Relaxed structures from a DFT study of CH3N(C)CHCH(O)N(CH2)CH3 adsorbed on Co(0001)

They can include metastable forms and reference structures, such as a clean host or a free molecule. Learned potentials proposed many of the starting structures, and made any amorphous part.

A slab (C6Co64H10N2O, net moment 101.5 μB), relaxed in rev-vdW-DF2 with the first 32 atoms held:
83
Lattice="9.913 0 0 -4.9565 8.5849 0 0 0 22.5" pbc="T T F"
Co 0 1.431 6
Co 2.478 1.431 6
Co 4.957 1.431 6
Co 7.435 1.431 6
Co -1.239 3.577 6
Co 1.239 3.577 6
Co 3.717 3.577 6
Co 6.196 3.577 6
Co -2.478 5.723 6
Co 0 5.723 6
Co 2.478 5.723 6
Co 4.957 5.723 6
Co -3.717 7.87 6
Co -1.239 7.87 6
Co 1.239 7.87 6
Co 3.717 7.87 6
Co 1.239 0.715 8.001
Co 3.717 0.715 8.001
Co 6.196 0.715 8.001
Co 8.674 0.715 8.001
Co 0 2.862 8.001
Co 2.478 2.862 8.001
Co 4.957 2.862 8.001
Co 7.435 2.862 8.001
Co -1.239 5.008 8.001
Co 1.239 5.008 8.001
Co 3.717 5.008 8.001
Co 6.196 5.008 8.001
Co -2.478 7.154 8.001
Co 0 7.154 8.001
Co 2.478 7.154 8.001
Co 4.957 7.154 8.001
Co 2.46 1.409 10.021
Co 4.95 1.433 10.024
Co 7.446 1.426 10.038
Co -1.222 3.569 10.039
Co 1.243 3.579 10.026
Co 3.719 3.589 10.017
Co 6.204 3.569 10.025
Co -2.479 5.717 10.018
Co -0.001 5.72 10.02
Co -1.244 7.872 10.016
Co 1.244 7.872 10.016
Co 0.004 1.442 10.064
Co 2.497 5.739 10.053
Co 4.947 5.731 10.055
Co -3.739 7.859 10.057
Co 3.723 7.86 10.069
Co 6.175 0.753 11.947
Co -2.452 7.132 11.947
Co -0.042 7.176 11.938
Co 1.26 0.677 12.003
Co 3.714 0.713 11.965
Co 8.7 0.742 11.999
Co 2.544 2.807 11.972
Co 4.965 2.862 11.96
Co 7.466 2.865 11.972
Co -1.263 5.01 11.96
Co 3.723 4.962 12.045
Co 6.207 4.978 11.95
Co 1.23 5.077 11.971
Co 2.4 7.214 12.001
Co 0.007 2.893 12.092
Co 4.963 7.119 12.115
C 1.384 3.583 13.161
C 4.812 8.403 13.741
O 2.341 7.312 13.907
H 8.84 0.377 14.01
N 1.72 4.615 14.012
C 3.148 5.039 13.972
N 4.701 6.999 14.06
H 0.738 0.284 14.214
C 3.282 6.506 14.448
H 3.743 4.337 14.584
H -3.186 6.853 14.627
H 5.787 5.354 14.816
C 5.752 6.447 14.929
H -0.123 4.523 14.989
C 0.876 4.94 15.171
H 0.812 6.03 15.279
H 3.261 6.588 15.564
H 5.545 6.71 15.983
H 1.308 4.491 16.081

A slab (C6Co64H10N2O, net moment 101.5 μB), relaxed in rev-vdW-DF2 with the first 32 atoms held:
83
Lattice="9.913 0 0 -4.9565 8.5849 0 0 0 22.5" pbc="T T F"
Co 0 1.431 6
Co 2.478 1.431 6
Co 4.957 1.431 6
Co 7.435 1.431 6
Co -1.239 3.577 6
Co 1.239 3.577 6
Co 3.717 3.577 6
Co 6.196 3.577 6
Co -2.478 5.723 6
Co 0 5.723 6
Co 2.478 5.723 6
Co 4.957 5.723 6
Co -3.717 7.87 6
Co -1.239 7.87 6
Co 1.239 7.87 6
Co 3.717 7.87 6
Co 1.239 0.715 8.001
Co 3.717 0.715 8.001
Co 6.196 0.715 8.001
Co 8.674 0.715 8.001
Co 0 2.862 8.001
Co 2.478 2.862 8.001
Co 4.957 2.862 8.001
Co 7.435 2.862 8.001
Co -1.239 5.008 8.001
Co 1.239 5.008 8.001
Co 3.717 5.008 8.001
Co 6.196 5.008 8.001
Co -2.478 7.154 8.001
Co 0 7.154 8.001
Co 2.478 7.154 8.001
Co 4.957 7.154 8.001
Co -0.012 1.422 10.029
Co 2.483 1.425 10.021
Co 4.959 1.422 10.021
Co 7.457 1.415 10.047
Co -1.237 3.585 10.043
Co 1.239 3.571 10.029
Co 3.717 3.582 10.035
Co 6.2 3.567 10.021
Co -2.481 5.715 10.025
Co -0.011 5.714 10.045
Co -3.719 7.862 9.998
Co -1.214 7.862 10.007
Co 1.26 7.854 10.041
Co 2.488 5.724 10.062
Co 4.932 5.717 10.061
Co 3.724 7.868 10.066
Co 1.23 0.717 11.94
Co 4.95 2.822 11.949
Co 3.713 0.709 11.963
Co 6.18 0.731 11.952
Co 2.452 2.827 11.957
Co 7.442 2.835 11.96
Co -0.024 2.854 11.972
Co 1.198 4.992 11.959
Co 6.138 4.954 11.981
Co 2.495 7.149 12.042
Co -2.454 7.231 11.963
Co 0.01 7.168 11.957
Co 5.025 7.171 11.998
Co 8.652 0.694 12.11
Co 3.665 4.944 12.081
Co -1.239 4.994 12.092
C -2.527 5.828 13.149
C 5.304 6.741 13.927
C 8.172 0.108 13.979
O 3.603 5.03 13.97
N 6.306 5.644 13.988
N 2.841 7.272 14.048
H 7.351 0.715 14.39
C 3.935 6.273 14.441
H 9.099 0.338 14.528
H -4.211 7.6 14.497
H 0.813 7.629 14.534
H 1.388 5.958 14.829
C 1.654 7.021 14.897
H 7.221 4.062 14.998
C 6.397 4.767 15.165
H 5.451 4.224 15.283
H 3.922 6.258 15.56
H 1.876 7.288 15.948
H 6.604 5.374 16.063

A slab (C6Co64H10N2O, net moment 101.8 μB), relaxed in rev-vdW-DF2 with the first 32 atoms held:
83
Lattice="9.913 0 0 -4.9565 8.5849 0 0 0 22.5" pbc="T T F"
Co 0 1.431 6
Co 2.478 1.431 6
Co 4.957 1.431 6
Co 7.435 1.431 6
Co -1.239 3.577 6
Co 1.239 3.577 6
Co 3.717 3.577 6
Co 6.196 3.577 6
Co -2.478 5.723 6
Co 0 5.723 6
Co 2.478 5.723 6
Co 4.957 5.723 6
Co -3.717 7.87 6
Co -1.239 7.87 6
Co 1.239 7.87 6
Co 3.717 7.87 6
Co 1.239 0.715 8.001
Co 3.717 0.715 8.001
Co 6.196 0.715 8.001
Co 8.674 0.715 8.001
Co 0 2.862 8.001
Co 2.478 2.862 8.001
Co 4.957 2.862 8.001
Co 7.435 2.862 8.001
Co -1.239 5.008 8.001
Co 1.239 5.008 8.001
Co 3.717 5.008 8.001
Co 6.196 5.008 8.001
Co -2.478 7.154 8.001
Co 0 7.154 8.001
Co 2.478 7.154 8.001
Co 4.957 7.154 8.001
Co -0.017 1.411 10.044
Co 2.483 1.431 10.024
Co 4.965 1.443 10.043
Co 7.451 1.419 10.049
Co -1.24 3.579 10.025
Co 1.243 3.573 10.014
Co 6.203 3.564 10.048
Co -2.462 5.741 9.986
Co 0.004 5.728 10.025
Co 2.483 5.735 10.013
Co 4.964 5.735 10.039
Co -3.72 7.861 10.014
Co -1.237 7.883 10.032
Co 1.242 7.88 10.035
Co 3.729 3.576 10.052
Co 3.718 7.864 10.094
Co 1.258 0.696 11.935
Co 0.022 2.867 11.941
Co 1.204 4.977 11.943
Co 3.719 0.74 11.975
Co 6.181 0.742 11.991
Co 2.459 2.834 11.963
Co 7.469 2.852 11.998
Co -1.246 5.001 11.957
Co 3.652 5.02 11.983
Co 6.266 4.991 11.978
Co -2.482 7.147 11.954
Co 2.39 7.119 12.002
Co -0.049 7.16 11.954
Co 8.706 0.709 12.126
Co 4.938 2.899 12.11
Co 4.988 7.134 12.052
C 5.043 4.43 13.208
C 7.505 1.215 13.754
O 2.264 7.12 13.913
H 6.559 0.689 14.023
N 4.297 5.239 14.032
C 4.634 6.688 13.981
N 8.67 0.421 14.075
H 7.541 2.214 14.222
C 3.431 7.533 14.458
H -0.11 2.105 14.647
H 5.548 6.858 14.58
H 0.719 0.543 14.843
C -0.247 1.057 14.949
H 3.453 3.601 15.012
C 3.57 4.679 15.181
H 2.586 5.157 15.256
H 3.345 7.55 15.575
H -0.584 1.011 16.001
H 4.15 4.853 16.103

A slab (C6Co64H10N2O, net moment 101.6 μB), relaxed in rev-vdW-DF2 with the first 32 atoms held:
83
Lattice="9.913 0 0 -4.9565 8.5849 0 0 0 22.5" pbc="T T F"
Co 0 1.431 6
Co 2.478 1.431 6
Co 4.957 1.431 6
Co 7.435 1.431 6
Co -1.239 3.577 6
Co 1.239 3.577 6
Co 3.717 3.577 6
Co 6.196 3.577 6
Co -2.478 5.723 6
Co 0 5.723 6
Co 2.478 5.723 6
Co 4.957 5.723 6
Co -3.717 7.87 6
Co -1.239 7.87 6
Co 1.239 7.87 6
Co 3.717 7.87 6
Co 1.239 0.715 8.001
Co 3.717 0.715 8.001
Co 6.196 0.715 8.001
Co 8.674 0.715 8.001
Co 0 2.862 8.001
Co 2.478 2.862 8.001
Co 4.957 2.862 8.001
Co 7.435 2.862 8.001
Co -1.239 5.008 8.001
Co 1.239 5.008 8.001
Co 3.717 5.008 8.001
Co 6.196 5.008 8.001
Co -2.478 7.154 8.001
Co 0 7.154 8.001
Co 2.478 7.154 8.001
Co 4.957 7.154 8.001
Co -0.003 1.425 10.028
Co 2.476 1.428 10.02
Co 7.434 1.434 10.039
Co 4.966 1.453 10.038
Co -1.254 3.563 10.026
Co 1.238 3.579 10.015
Co -2.482 5.723 10.025
Co 2.494 5.712 10.042
Co 4.948 5.707 10.021
Co -3.736 7.869 9.984
Co -1.222 7.872 10.033
Co 1.232 7.856 10.034
Co 3.704 7.862 10.03
Co 3.738 3.588 10.056
Co 6.211 3.576 10.086
Co 0.001 5.726 10.056
Co 3.717 0.73 11.948
Co 0.028 2.838 11.947
Co 2.459 2.851 11.941
Co 4.96 7.154 11.941
Co 1.244 0.705 11.963
Co 6.191 0.67 11.955
Co 8.694 0.675 11.961
Co 4.951 2.873 12.047
Co -1.226 4.934 11.989
Co 1.265 4.997 11.961
Co 6.212 5.076 12
Co 2.472 7.127 11.979
Co -2.482 7.228 11.969
Co 7.459 2.787 12.081
Co 3.744 4.988 12.097
Co -0.009 7.138 12.119
C -1.368 6.448 13.199
C 6.71 5.091 13.93
O 7.304 2.751 13.971
C 3.974 4.318 13.982
N -1.753 5.404 14.007
N 4.993 3.257 14.056
C 6.411 3.677 14.446
H 3.024 3.924 14.374
H 3.634 1.713 14.55
H 6.163 5.877 14.483
H 4.246 5.22 14.556
H 5.359 1.34 14.858
C 4.589 2.121 14.914
H 0.074 5.363 15.015
C -0.95 5 15.171
H -0.958 3.905 15.252
H 6.424 3.659 15.565
H 4.47 2.459 15.96
H -1.371 5.453 16.085

A slab (C6Co64H10N2O, net moment 102 μB), relaxed in rev-vdW-DF2 with the first 32 atoms held:
83
Lattice="9.913 0 0 -4.9565 8.5849 0 0 0 22.5" pbc="T T F"
Co 0 1.431 6
Co 2.478 1.431 6
Co 4.957 1.431 6
Co 7.435 1.431 6
Co -1.239 3.577 6
Co 1.239 3.577 6
Co 3.717 3.577 6
Co 6.196 3.577 6
Co -2.478 5.723 6
Co 0 5.723 6
Co 2.478 5.723 6
Co 4.957 5.723 6
Co -3.717 7.87 6
Co -1.239 7.87 6
Co 1.239 7.87 6
Co 3.717 7.87 6
Co 1.239 0.715 8.001
Co 3.717 0.715 8.001
Co 6.196 0.715 8.001
Co 8.674 0.715 8.001
Co 0 2.862 8.001
Co 2.478 2.862 8.001
Co 4.957 2.862 8.001
Co 7.435 2.862 8.001
Co -1.239 5.008 8.001
Co 1.239 5.008 8.001
Co 3.717 5.008 8.001
Co 6.196 5.008 8.001
Co -2.478 7.154 8.001
Co 0 7.154 8.001
Co 2.478 7.154 8.001
Co 4.957 7.154 8.001
Co 2.471 1.418 10.039
Co 4.963 1.431 10.026
Co -1.225 3.57 10.047
Co 1.238 3.567 10.026
Co 3.723 3.572 10.026
Co 6.205 3.568 10.036
Co -2.478 5.715 10.027
Co -0.01 5.719 10.032
Co 2.49 5.727 10.015
Co 4.962 5.714 10.008
Co -3.713 7.881 10.034
Co -1.235 7.875 10.018
Co 1.247 7.87 10.022
Co 3.73 7.897 10.03
Co 0.003 1.425 10.132
Co 7.456 1.428 10.057
Co 2.504 2.868 11.947
Co 1.268 5.046 11.933
Co 6.159 5.004 11.95
Co 3.748 0.717 11.96
Co 6.179 0.708 11.958
Co 4.956 2.861 11.966
Co 7.422 2.879 12.003
Co -1.27 5.022 12.014
Co 3.715 5.003 11.962
Co -2.424 7.119 11.99
Co -0.002 7.15 11.955
Co 4.917 7.099 11.978
Co 2.479 7.152 11.952
Co 8.635 0.699 12.114
Co 0.051 2.935 12.055
Co 1.298 0.759 12.155
C -3.73 7.734 13.18
C -1.414 3.645 13.684
O 8.661 0.918 14.004
N -0.14 3.037 14.039
H 7.64 3.015 14.026
H -1.514 4.653 14.137
C 1.157 0.984 14.199
C -0.207 1.598 14.542
H 0.717 4.916 14.469
N -3.759 8.141 14.456
H 2.017 1.495 14.658
H 1.743 3.526 14.888
C 0.71 3.895 14.882
H 5.871 6.35 15.461
C -4.223 7.421 15.624
H -0.352 1.671 15.652
H 4.608 7.58 15.778
H 0.314 3.92 15.914
H -3.671 7.757 16.514
